Computed values

1. H2O on the methylcyclopentadienyl-modified Rh(111) slab (initial MeCp surface density 1.9 per nm²), cell cross-section 1.57 nm^2: r2SCAN+rVV10//rev-vdW-DF2 (remark: the same calculation in rev-vdW-DF2 missed its lab check on clean surfaces; the slab's lower magnetic state isn't used) binding energy to the surface (negative if bound) -0.48 eV
2. interstitial O near the interface of SiO2 on the polar faces of GaN, 6.2 Å into the amorphous SiO2 from interface 1, the Ga face, (0001), of GaN against SiO2, bonded to 1 O + 1 Si at charge +1, bonded to 1 Ga + 1 Si at charge -2: HSE (remark: one site in one model; its depth differs with its charge; this method missed its lab check; includes rebonding) defect transition level above the valence band of GaN for charge -1 → 0, without lattice relaxation after the transition 0.05 eV, relaxation energy after the vertical transition from charge -1 to 0 1.22 eV, mass-weighted structural difference between the equilibrium geometries in charge states 0 and -1 20.9 amu^½ Å
3. bimolecular gas-phase abstraction step CH3 + RuF5 → CH3F + RuF4: CCSD(T)//ωB97X-D3(BJ) (remark: the same calculation in ωB97M-V missed its lab check on transition metals' reaction enthalpies) enthalpy change from reactants to products at 298 K -224.0 kJ/mol
4. beta-Ga2O3 (C2/m), gallium-site magnesium paired with a native gallium interstitial, charge +1, spin 1/2, on the Ga site with 6 O at a mean 2.00 Å, about C1 symmetry, nucleus: O with 3 Ga at 1.85 to 1.97 Å, 2.94 Å from the atom with the most spin: HSE (remark: this charge is never the stable one) ¹⁷O isotropic hyperfine coupling constant -85.6 MHz, anisotropic part b of the ¹⁷O hyperfine interaction (A∥ = a_iso + 2b) -12.6 MHz, ¹⁷O quadrupole coupling constant 5.86 MHz, asymmetry parameter η 0.31, Voronoi spin population of the atom 0.083 electrons, s-orbital spin population in the atom's PAW sphere 0.010 electrons
5. HfSiO4 (I41/amd), Bi on Hf's site, charge 0, spin 1/2, about D2d symmetry, nucleus: O with 1 Si at 1.62 Å and 2 Hf at 2.09 to 2.29 Å, 4.57 Å from the atom with the most spin, mean of 4 alike: r2SCAN on HSE06 geometries (remark: the sign means little, as η is near 1) ¹⁷O quadrupole coupling constant -2.66 MHz
6. aqueous cleavage of the Si-O bond of Si(OSi(OH)3)2(OH)-OSi(OH)3 (a cluster model of SiO2) by water (helped by H3PO4), 1 M etchant, 3 more waters treated explicitly, associative channel: ωB97M-V/C-PCM//B3LYP-D4 (remark: this method missed its lab check) free energy of the pre-reaction complex with respect to the isolated reactants at 25 °C 2.7 kJ/mol, G(TS1) − G(separated reactants) for Si–O formation at 25 °C 63.8 kJ/mol, relative Gibbs energy of intermediate 1 (adduct, 25 °C, separated reactants = 0) 62.9 kJ/mol, ΔG(separated reactants → adduct Int2) at 25 °C 69.7 kJ/mol, ΔG(separated reactants → Si-O cleavage TS3) at 25 °C 83.1 kJ/mol, Gibbs free energy of the product complex relative to the separated reactants at 25 °C 27.5 kJ/mol
7. amorphous HfO2 on monolayer WS2, S vacancy (charge 0; 1.5 Å into the monolayer WS2 from the interface; nearest its centre are W at 2.3 Å, W at 2.4 Å and W at 2.5 Å) in a stack: PBEsol on HSE06+D3(BJ) geometries (remark: atoms' shifts narrowly missed their lab check; one small model of the interface) initial-state W 4f XPS shift produced by the defect at a single atomic site 4.1 Å from its center 0.02 eV, initial-state O 1s XPS shift produced by the defect at a single atomic site 4.3 Å from its center 0.01 eV
8. aluminum (111) surface with a quarter of its top-layer atoms replaced by bismuth: GGA-PBEsol (remark: the added element's arrangement is assumed) work function φ 4.11 eV
9. gaseous AlCl2(NMe2), name: dichloro(dimethylamido)aluminium: binary-encounter-Bethe (BEB) theory on G0W0 levels//ωB97X-D3(BJ) (remark: not checked against measurements) σ_ion (total, electron impact, 70 eV) 17.6 Å², σ_ion (total, electron impact, 100 eV) 16.9 Å², σ_ion (total, electron impact, 200 eV) 13.1 Å², σ_ion (total, electron impact, 500 eV) 7.56 Å², σ_ion (total, electron impact, 1000 eV) 4.54 Å²
10. one oxygen atom introduced into the amorphous WN structure, one simulation cell, energetically preferred site, three W atoms at 1.96, 1.99 and 2.02 Å, ZPE neglected: PBEsol on rescaled r2SCAN geometries (remark: not checked against measurements; a most stable site has a host atom moved to another place, and a lower one may have been missed; a learned potential made the glass) energy change per atom on dissolving from triplet O2 gas into the most stable site -3.05 eV
11. gaseous dicarbonyl(cyclopentadienyl)cobalt (CoCp(CO)2), C atom (bonded to H, 2 C and Co; one of 5 alike), isolated gas-phase molecule: all-electron r2SCAN ΔSCF on r2SCAN+rVV10 geometries C 1s BE shift from C with 4 bonded H neighbors in CH4 vapor 0.03 eV
12. gas-phase addition MoO2Cl2 + SiH3N(CH3)2 → MoO(N(CH3)2)(SiH3O)Cl2: ωB97M-V//ωB97X-D3(BJ) ratio of the Eckart tunneling-corrected to the uncorrected rate constant for the highest TS at 100 °C 1, ratio of the Eckart tunneling-corrected to the uncorrected rate constant for the highest TS at 200 °C 1, ratio of the Eckart tunneling-corrected to the uncorrected rate constant for the highest TS at 300 °C 1, ratio of the Eckart tunneling-corrected to the uncorrected rate constant for the highest TS at 400 °C 1
13. bilayer of GaSe-type GaInSe2 (Se-In-Ga-Se from the bottom) on ZrSe2 sliding from AbC AccA to AbC BaaB stacking, anion positions in capital letters, lowest plane first, strained to remove the lattice mismatch: r2SCAN+rVV10 (remark: not checked against measurements) lattice constant 3.832 angstrom, equibiaxial strain in the ZrSe2 layer 1.07 %, biaxial strain of the GaSe-type GaInSe2 (Se-In-Ga-Se from the bottom) layer -1.04 %, magnitude of the electrostatic potential step across a lone GaSe-type GaInSe2 layer on this lattice 0.293 V, change in the vacuum-to-vacuum electric potential difference, top minus bottom -61.8 mV, switchable P_2D (half the absolute change in vertical dipole per area) 0.274 pC/m
14. amorphous SiO2 surface model (OH coverage = 4.1 nm⁻²), band of the antisymmetric Si-O stretch of O bonded to C and Si (mixed with the O-C stretch of CH3 bonded to O; one mode per cell) at the reacting site after the step O-H* + Si(nPr)(OMe)3 → O-Si(OMe)3* + C3H8, supercell cross-section 1.5 nm²: GGA-PBEsol (remark: one small patch, and a learned potential made the glass; the product may have lower forms) average length of the bonds undergoing the stretching vibration 1.624 angstrom
15. gas-phase ligand exchange Ir(cod)Cp + AlH3 → IrH(cod) + AlH2Cp, cod: 1,5-cyclooctadiene: ωB97X-D3(BJ) length of the first reactant's iridium–carbon bond undergoing reaction 2.19 angstrom, BO_Mayer(Ir–C) of the reacting bond in reactant 1 1.99, Hirshfeld charge q_Ir in reactant 1 0.19 e, reacting Al-H bond distance in reactant 2 1.59 angstrom, Mayer's bond order for the reacting aluminum-hydrogen bond in the second-listed reactant 0.95, Hirshfeld charge at the Al center of the second reactant 0.49 e
16. wurtzite GaN, interstitial tantalum atom, net spin moment: 1 μB for charge +2, 0 μB for charge +1, metastable defect configuration for charge +2: HISS (remark: the same atoms are lower as another defect; such values missed their lab check) vertical emission energy for radiative capture of an electron by the defect in charge state +2 0.84 eV, optical ionization energy (vertical) for electron detrapping from charge +1 2.55 eV, classical (Franck-Condon) emission energy for radiative hole capture at charge +1 1.51 eV, vertical photoionisation energy for hole release from charge state +2 3.22 eV
17. diamond cubic Si (Fd-3m), Se on Si's site next to interstitial F, net spin 0 μB at charge +1 and 1 μB at charge 0: r²SCAN (remark: it has rearranged away from the named sites; depends on the cell's size; this method missed its lab check) transition level ε(0/+1) measured from the VBM 0.73 eV, donor ionization energy (0/+1) 0.05 eV
18. monoclinic HfO2 (P21/c), hafnium-site silicon paired with hafnium-site tantalum, charge 0, spin 1/2, about C1 symmetry, nucleus: O with 1 Si at 1.67 Å and 2 Hf at 2.11 to 2.17 Å, 1.67 Å from the atom with the most spin: r2SCAN on HSE06 geometries (remark: in a test radical the isotropic part was over 25% off the all-electron value) ¹⁷O isotropic hyperfine coupling constant -52.0 MHz, anisotropic part b of the ¹⁷O hyperfine interaction (A∥ = a_iso + 2b) -9.14 MHz
19. InGaZnO4 (amorphous, quench rate = 3 K/ps), Ga atom (bonded to 4 O; 3.61 Å from the defect) at interstitial H (charge -1; as H on metal; nearest metals Ga at 1.8 Å, In at 1.9 Å, Ga at 2.6 Å, In at 2.8 Å and Zn at 3.5 Å): HSE06 on r2SCAN geometries (remark: such values missed their lab check; a learned potential made the glass; usually not the lowest form at this charge; includes a lasting rearrangement of the glass) ⁷¹Ga quadrupolar coupling constant C_Q -20.3 MHz
20. amorphous Ga-Zn oxide (Ga:Zn = 1:2), O atom (neighbours Ga at 1.83 Å (which has 4 O), Ga at 1.95 Å (5 O), Zn at 2.14 Å (4 O), Zn at 2.37 Å (5 O); 2.97 Å from the defect) at an O vacancy (charge +2; the missing O was bonded to 2 Ga and 1 Zn; nearest metals Zn at 2.8 Å, Ga at 2.9 Å, Ga at 3.0 Å, Zn at 3.0 Å and Ga at 3.3 Å): HSE06 on r2SCAN geometries (remark: such values missed their lab check; a learned potential made the glass; includes a lasting rearrangement of the glass; the sign means little, as η is near 1) ¹⁷O NMR quadrupolar coupling parameter C_Q -3.37 MHz, electric field gradient asymmetry parameter 0.95
21. the second transition state in the aqueous oxidation of the Si-H bond of Si(OSiH3)2(SiH3)-H (a cluster model of silicon's native oxide) by H2O2 with HF, 3 further explicit waters, etchant at 1 mol/L, its parts already together, multistep oxidation; at this point: H-O forms, Si-H breaks, O-O breaks and H transfer: B3LYP-D4/C-PCM Si-H bond distance (bond to the leaving group) 1.592 angstrom, modulus of the imaginary frequency ω_i 612 cm^-1
22. OH⁻ attack on an AlF2(H2O)-OAl(OH)2(H2O) cluster representing Al2O3 with Al–O bond rupture in aqueous medium, 3 extra explicit H2O, [etchant] = 1 M, hydrolysis pathway: ωB97M-V/C-PCM//B3LYP-D4 (remark: this method missed its lab check; the change with temperature is unreliable; the metal has fewer neighbors than in many solids, so may react far more easily than its film; the metal may hold too few waters; ωB97M-V's barriers on metals are below measured ones; forms with a further bridge, which can be much lower, were left out) log₁₀(k_TST/s⁻¹) per bond (80 °C, [etchant] = 1 M) 10.6
23. the gas-phase dissociation NbO(OH)(OiPr)2 → NbO(OH)(OiPr) + OiPr: ωB97M-V//ωB97X-D3(BJ) (remark: not checked against measurements) bond dissociation energy (BDE) at 0 K 4.68 eV
24. bare β-Si3N4(0001), band of the C-C stretch of CH3 bonded to C (mixed with the rock of CH3 bonded to C; the highest in wavenumber of 3 such; 4 modes per cell) at the reacting site after the step Hf(NEtMe)4 → Hf(NEtMe)3* + NEtMe*, 1.5 nm² cell: r2SCAN+rVV10 (remark: such values missed their lab check in r2SCAN+rVV10; the product may have lower forms) ω_harm (lowest mode of the band) 1043 cm^-1, max. harmonic freq. in the band 1080 cm^-1
25. zinc-blende CdTe, cadmium-site copper, ground-state configuration in each charge state: r²SCAN (remark: not checked against measurements) acceptor ionization energy (-1/0) 0.22 eV, linear pressure coefficient of ε(0/-1) − E_VBM -10 meV/GPa, pressure coefficient of the (0/-1) transition level relative to the conduction band, as depth below the CBM 89 meV/GPa [observed: CdTe (F-43m): defect level above the valence band 147 meV, or 0.147 eV (for Cu, acceptor, substitutional, photoluminescence)]
26. surface reaction in which Ir(cod)(Cp)* splits into Ir(cyclo[CCHCHCHCH])(cod)* and H* on an Ir(100) slab, cod: 1,5-cyclooctadiene: harmonic transition-state theory on rev-vdW-DF2 (remark: this method missed its lab check on barriers; an adsorbate's ring lies on the surface, and has nearly left its metal) log10 of the reverse rate constant in s⁻¹ at 300 °C, per site at unit coverages -22.7
27. MFM capacitor at 0 V (ferroelectric: Pca21 Hf0.5Zr0.5O2 (001), both electrodes: Si-terminated CoSi2 (001)), 8 cation planes thick, ordered alloy, fluorite-type CoSi2 strained to fit the film, abrupt single-domain model, polarization counted from cubic fluorite, with 1/2 O removed and 1/2 F added for each outermost cation at its top interface, polarized away from the top interface, at the interface that the polarization points away from: r2SCAN+rVV10 (remark: not checked against measurements; the electrode is strained by up to 5.1%) maximum height of the film's O atoms above its outermost cation plane 1.20 angstrom
28. the fourth transition state in the aqueous cleavage of the Ge-N bond of GeF3-NH2 (a cluster model of the oxidised surface of a nitride of Ge) by F⁻, 3 further explicit waters, etchant at 1 mol/L, associative path; at this point: Ge-F forms: ωB97M-V/SMD//B3LYP-D4 Ge–N(leaving group) Wiberg bond index 0.56, intrinsic atomic orbital partial charge on the central germanium atom 1.83 e, q_IAO(leaving N) -0.75 e, Wiberg index for the partially formed Ge-F bond 0.08
29. the reaction AlH(EtCp)* → Al(EtCp)* + H* on Al-terminated Ni2Al3(10-11): RPBE//rev-vdW-DF2 (remark: this method puts whole depositions too far uphill) reaction energy at infinite separation of the adsorbed species -0.32 eV
30. the reaction Al(N(CH3)2)Cl2* → AlCl2* + N(CH3)2* on Al/Cu-terminated η2-CuAl(001) (axes b < c < a): harmonic transition-state theory on rev-vdW-DF2 (remark: this method missed its lab check on barriers) log10 of the forward rate constant in s⁻¹ at 200 °C 1.6, log10 of the forward rate constant in s⁻¹ at 300 °C 3.7, log10 of the forward rate constant in s⁻¹ at 400 °C 5.3, log10 of the reverse rate constant in s⁻¹ at 300 °C, per site at unit coverages 8.8, log10 of the fraction of gas-phase collisions with the surface that lead to reaction at 300 °C 0.0
31. one-layer CuBiP2S6 sheet adopting the CuInP2S6 structure, upward dipole, relaxed starting from a polar structure: LDA (remark: not checked against measurements; another form is lower than the polar one) VBM relative to the vacuum level above -6.018 eV, vacuum-aligned CBM (top-side vacuum reference) -4.006 eV
32. restructured bare (001) surface of monoclinic ZrO2 following exchange of 0.9 oxygen atoms per nm² for 2 Cl apiece, 1.07 nm^2 surface supercell: r2SCAN+rVV10 (remark: from a provisional projection) ICOHP(Cl-Zr), mean for added Cl bonded to 2 Zr -2.94 eV, ICOBI bond index of the Cl–Zr bonds, averaged over added Cl with Zr coordination number 2 0.44